Computed values

Compound, Space group, Theory, Fermi velocity (RMS average) [10⁵ m/s], a-axis plasma frequency [eV], b-axis plasma energy ħω_p [eV], Drude plasma frequency for E ∥ c [eV]
monoclinic Ag2Au2In, "C2/c, No. 15", r²SCAN, 10.83, 7.57, 6.86, 6.75
rhombohedral Ta3Te2, "R32, No. 155", r²SCAN, 2.59, 2.79, 2.79, 2.66
Chevrel-phase Mo3Se4, -, r²SCAN, 1.44, 1.10, 1.10, 0.71
tetragonal SrAg8Al4, "I4/mmm, No. 139", r²SCAN, 7.46, 4.49, 4.49, 5.29
A15 Nb3Pt, -, r²SCAN, 1.84, 2.72, 2.72, 2.72
hexagonal Hf4SbN3, "P63/mmc, No. 194", r²SCAN, 5.21, 4.39, 4.39, 3.31